Calculated properties

Hf2InSb3 [P-4m2, No. 115] was studied in DFT (r2SCAN), where its field gradient Vzz (Hf) equals 4.90 ×10²¹ V/m², its field gradient's asymmetry (Hf) equals 0.78, its quadrupole coupling size (Hf) equals 399 MHz, its highest NQR line (Hf) equals 80.0 MHz, its field gradient Vzz (In) equals -16.6 ×10²¹ V/m² and its field gradient's asymmetry (In) equals 0.00.
SrFeCoP2 [I-4m2, No. 119] was studied in DFT (r2SCAN), where its field gradient Vzz (Sr) equals -3.77 ×10²¹ V/m², its field gradient's asymmetry (Sr) equals 0.00, its quadrupole coupling size (Sr) equals 27.8 MHz, its highest NQR line (Sr) equals 4.63 MHz, its field gradient Vzz (Fe) equals -1.31 ×10²¹ V/m² and its field gradient's asymmetry (Fe) equals 0.00.
Within DFT (r2SCAN), Ti2FeIrSb2 [R3m] is found to have a field gradient Vzz (Fe) of -0.36 ×10²¹ V/m² and a field gradient's asymmetry (Fe) of 0.00.
Cr(NH3)4(OH)Cl2·2H2O [P-1, No. 2] was studied in r²SCAN+U+rVV10, where its field gradient Vzz (Cr) equals 0.60 ×10²¹ V/m², its field gradient's asymmetry (Cr) equals 0.86, its quadrupole coupling size (Cr) equals 2.18 MHz and its highest NQR line (Cr) equals 1.22 MHz.